compound  symmetry  system  theory  remark  result
CoIrO6Pr  P312  -  r²SCAN+U  -  net magnetic moment excluding 4f moments 0.00 μB per formula unit
Ag3Ni4O12Sr  Im-3  -  r2SCAN  -  spin stiffness D 936 meV Å²; exchange stiffness parameter 5.5 pJ/m
NiPtRh2  P4/mmm  -  r²SCAN with spin–orbit coupling  -  magnetic anisotropy constant K 1.51 MJ/m³; magnetocrystalline energy 0.17 meV per magnetic atom; μ₀H_a 7.6 T
post-perovskite CaO3Rh  -  -  PBEsol  -  ρ (I ∥ a) at 300 K 110 μΩ-cm; electrical resistivity along the b axis at 300 K 1600 μΩ-cm; electrical resistivity along the c axis at 300 K 87 μΩ-cm
CrF6In3  R-3  -  r²SCAN+U  -  In c-axis RMS displacement at 298 K 0.235 angstrom; square root of the mean-square displacement (MSD) of In along an axis normal to c at 298 K 0.156 angstrom; Cr c-axis RMS displacement at 298 K 0.143 angstrom; square root of the mean-square displacement (MSD) of Cr along an axis normal to c at 298 K 0.114 angstrom; F c-axis RMS displacement at 298 K 0.190 angstrom; square root of the mean-square displacement (MSD) of F along an axis normal to c at 298 K 0.153 angstrom
Au4Pt3Sr2  Fmmm  -  r2SCAN  -  V_zz at the Au nucleus -21.7 ×10²¹ V/m²; η_Q(Au) 0.13
BaTiO3(100) [P4mm] on BaSrTi2O6(110) [I4mm] [perovskite (100)]  -  -  r²SCAN+rVV10  -  interfacial dipole energy 3.26 eV
BCaLaO4  Pnma  evaluated at temperature T = 300 K  r2SCAN  -  Γ_4ph as a percentage of Γ_total for heat-carrying phonons 34; percentage contribution of tunneling to thermal conductivity 17
Ni2Cu  P-3m1  -  r2SCAN  -  elastic modulus c12 134 GPa
IrPdZn5  P4/mmm  recoil-free γ-ray resonance absorption by iridium-193  r2SCAN  -  Ir Mössbauer ΔE_Q 0.08 mm/s; V_zz at the Ir nucleus 0.53 ×10²¹ V/m²; η_Q(Ir) 0.00
Cs2Cu2PaS4  C2/m  -  r²SCAN+rVV10 shifted to the HSE06 gap  -  absorption coefficient at 589 nm from direct transitions 15 per μm
LaIrAs2  Cmcm  -  r2SCAN  -  V_zz at the Ir nucleus -11.4 ×10²¹ V/m²; η_Q(Ir) 0.71
beta-Al2O5Ti  Cmcm  Co replacing Ti (CoTi)  r²SCAN with HSE06 band edges  -  number of unpaired spins in charge state +3 2
GeO8Y4  Pnma  Al replacing Ge (AlGe), in the growth environment that most promotes this defect  r²SCAN with HSE06 band edges  further charges may be stable  formation energy ΔE_f with the Fermi level at the center of the bandgap -0.05 eV
Ba3CdIrO6  R-3c  -  r²SCAN shifted to the HSE06 gap  -  refractive index at a wavelength of 589 nm 1.42
Cu2Ni5Pt2  C2/m  -  r²SCAN with spin–orbit coupling  -  orbital moment per Pt atom for M ∥ [−0.17 0 1] 0.094 μ_B; orbital moment per Cu atom for M ∥ [−0.17 0 1] -0.005 μ_B; orbital moment per Pt atom for M ∥ [0.93 0 1] 0.100 μ_B; orbital moment per Cu atom for M ∥ [0.93 0 1] -0.003 μ_B